r2SCAN-D4/SMD//B3LYP-D4 with no outer waters gives the aqueous conversion of [Sr(HSO4)(H2O)7]⁺ (square antiprismatic, singlet, ligand bound by 1 sulfuryl O, protonated at sulfuryl O) to [Sr(HSO4)(H2O)6]⁺ (dodecahedral, singlet, ligand bound by 2 sulfuryl O, protonated at sulfuryl O) (balanced by liquid water; ligand, in any protonation state: sulfate) (remark: not checked against measurements) a standard Gibbs energy change at 25 °C of 4.1 kJ/mol.
ωB97M-V/SMD//B3LYP-D4 with no outer waters gives the aqueous conversion of [Hg(C2HO4)(H2O)5]⁺ (octahedral, singlet, ligand bound by 1 carboxyl O, protonated at carboxyl O) to [Hg(C2HO4)(H2O)3]⁺ (trigonal bipyramidal, singlet, ligand bound by 2 carboxyl O, protonated at carboxyl O) (balanced by liquid water; ligand, in any protonation state: oxalate) (remark: not checked against measurements) a standard Gibbs energy change at 25 °C of -1.3 kJ/mol.
r2SCAN-D4/SMD//B3LYP-D4 with no outer waters predicts that the aqueous conversion of [Pt(C10H12N2O8)]²⁻ (square planar, singlet, ligand bound by 2 amine N and 2 carboxyl O) to [Pt(C10H12N2O8)(H2O)]²⁻ (square planar, singlet, ligand bound by 2 amine N and 1 carboxyl O) (balanced by liquid water; ligand, in any protonation state: ethylenediaminetetraacetate) (remark: not checked against measurements) has a standard Gibbs energy change at 25 °C of 21.9 kJ/mol.
LC-ωPBE-D3(BJ)/SMD//B3LYP-D4 with no outer waters predicts that the aqueous conversion of [Zr(C6H4NO2)(OH)3(H2O)] (distorted octahedral, singlet, ligand bound by 1 carboxyl O and 1 ring N) to [Zr(C6H4NO2)(OH)3(H2O)2] (octahedral, singlet, ligand bound by 1 carboxyl O) (balanced by liquid water; ligand, in any protonation state: picolinate) (remark: not checked against measurements) has a standard Gibbs energy change at 25 °C of 33.0 kJ/mol.
PBE0-D3(BJ)/SMD//B3LYP-D4 with no outer waters predicts that the aqueous conversion of [Ca(C4H4O6)(OH)(H2O)4]⁻ (distorted octahedral, singlet, ligand bound by 1 carboxyl O, protonated at alcohol O ×2) to [Ca(C4H3O6)(H2O)5]⁻ (pentagonal bipyramidal, singlet, ligand bound by 1 alcohol O and 1 carboxyl O, protonated at alcohol O) (balanced by liquid water; ligand, in any protonation state: L-tartrate) (remark: not checked against measurements) has a standard Gibbs energy change at 25 °C of 6.4 kJ/mol.
ωB97M-V/SMD//B3LYP-D4 with no outer waters gives the aqueous conversion of [CeF3(H2O)4] (distorted pentagonal bipyramidal, doublet) to [CeF3(H2O)2] (trigonal bipyramidal, doublet) (stoichiometry completed with H₂O(l)) (remark: not checked against measurements) a standard Gibbs energy change at 25 °C of -5.0 kJ/mol.
LC-ωPBE-D3(BJ)/SMD//B3LYP-D4 with no outer waters predicts that the aqueous conversion of [Sc(C6H5O2)(H2O)6]²⁺ (pentagonal bipyramidal, singlet, ligand bound by 1 phenolic O, protonated at phenolic O) to [Sc(C6H5O2)(H2O)7]²⁺ (dodecahedral, singlet, ligand bound by 1 phenolic O, protonated at phenolic O) (balanced by liquid water; ligand, in any protonation state: catecholate) (remark: not checked against measurements) has a standard Gibbs energy change at 25 °C of 16.0 kJ/mol.
PBE0-D3(BJ)/SMD//B3LYP-D4 with no outer waters gives the aqueous conversion of [La(C2H5O7P2)(H2O)5] (distorted dodecahedral, singlet, ligand bound by 3 phosphoryl O, protonated at alcohol O and phosphoryl O) to [La(C2H5O7P2)(H2O)7] (tricapped trigonal prismatic, singlet, ligand bound by 2 phosphoryl O, protonated at alcohol O and phosphoryl O) (balanced by liquid water; ligand, in any protonation state: 1-hydroxyethane-1,1-diphosphonate) (remark: not checked against measurements) a standard Gibbs energy change at 25 °C of 14.8 kJ/mol.